HSE06 gives As on N's site next to P on N's site in wurtzite GaN (P63mc) (charge +1, spin 1/2, about C1 symmetry, nucleus: Ga with 3 N at 1.92 to 1.93 Å and 1 P at 2.28 Å, 5.04 Å from the atom with the most spin) (remark: the isotropic part lacks core polarization) a gallium-69 hyperfine parameter along the principal axis of weakest coupling of 60.2 MHz, a ⁶⁹Ga A-tensor eigenvalue of intermediate magnitude of 61.5 MHz and a ⁶⁹Ga principal hyperfine coupling constant (largest in magnitude) of 128 MHz.